o-hafnium dioxide [Pca2$_1$, #29], Lu at the Hf position (Lu$_{\mathrm{Hf}}$), charge +1, spin 1, about C1 symmetry, nucleus: O with 3 Hf at 2.07 to 2.17 Å, 2.73 Å from the atom with the most spin; r2SCAN on HSE06 geometries (remark: a lower, rearranged state exists; the electron may be partly the host's own; in a test radical the isotropic part was over 25% off the all-electron value); isotropic hyperfine parameter a for ¹⁷O: -5.04 MHz; A$_{dip}$(¹⁷O) (A∥ = A$_{iso}$ + 2A_dip): -5.31 MHz
anatase titania, H–vacancy complex (H$_{\mathrm{i}}$–v$_{\mathrm{O}}$), +1 charge state, C_2v configuration; PBEsol at r2SCAN's lattice (remark: the H fills the vacancy); average H–Ti bond length (3 bonds of the defect H, 72-site supercell, single k-point): 2.048 Å
hydroxylated bixbyite In$_2$O$_3$(111), OH_br density = 3.4 nm⁻² (br = bridging), reaction OH* + MeOH → OMe* + H2O (surface group's replacement), 1.78 nm² supercell; ωB97M-V//r2SCAN+rVV10 (remark: not checked against measurements); adsorption energy prior to reaction, negative for binding: -1.14 eV; net reaction energy including product desorption, from separated reactants to separated products: -0.06 eV; pre-desorption reaction energy, from separated reactants to adsorbed products: -0.81 eV; desorption energy of the gaseous product: 0.75 eV
H-decorated V_O near the interface between the (001) face of monoclinic HfO$_2$ and amorphous SiO$_2$, z = 1.5 Å into m-HfO$_2$, with z = 0 at interface 1; r²SCAN (remark: one site in one model; the passivant doesn't stay bonded at the defect; the defect moves or rebonds away from this site; its depth differs with its charge; the same calculation in HSE06 missed its lab check); E$_t$ − E$_V$ (+3/+1, m-HfO$_2$): 2.30 eV
the reaction Cu(C2H5)* → Cu(C2H4)* + H* on Al/Cu-terminated η2-CuAl(001) (axes b < c < a); r2SCAN+rVV10//rev-vdW-DF2 (remark: the same calculation in rev-vdW-DF2 missed its lab check; the barrier may be too low, as DFT didn't follow the whole path); forward barrier E$_a$,fwd, referenced to the adsorbed reactant: 0.91 eV
AlN (aluminum nitride), vacancy–C complex (v$_{\mathrm{Al}}$–C$_{\mathrm{N}}$), μ$_{tot}$(q = +1) = 1 μB, μ$_{tot}$(q = 0) = 0 μB, q = +1 in a metastable atomic configuration; HSE06 (remark: it has rearranged away from the named sites; one charge is never the lowest (negative U); the same atoms are lower as another defect; such barriers missed their lab check, and real ones can be far lower); classical electron capture barrier at charge +1 from the configuration coordinate diagram: 1.87 eV; Marcus electron-capture barrier, q = +1: 2.02 eV; Marcus activation energy for hole capture by the defect in charge state 0: 0.35 eV
clean Si(001)-(2×1) surface, reaction GeH3C4H9(g) → GeH2C4H9* + H* (dissociative adsorption) at neighbouring atoms of two dimers in one row (bare Si and bare Si), cell area 2.36 nm²; HSE06-D3(BJ)//r2SCAN+rVV10 (remark: not checked against measurements); adsorption energy prior to reaction (negative values indicate binding): -0.98 eV
fluorinated m-HfO$_2$($\bar{1}$11) with 18.3 F/nm², reaction Hf* + PEt3(g) → Hf(PEt3)* at a top Hf atom (originally bonded to 6 F; already out on the surface, 6.3 Å from its lattice site), after surface restructuring, in a cell of 1.31 nm²; r2SCAN+rVV10 (remark: not checked against measurements; the surface has many rebuilt forms, and lower ones may exist; the surface is metastable, as it has a lower form); ΔE$_{rxn}$ for the ligand-uptake step: -2.12 eV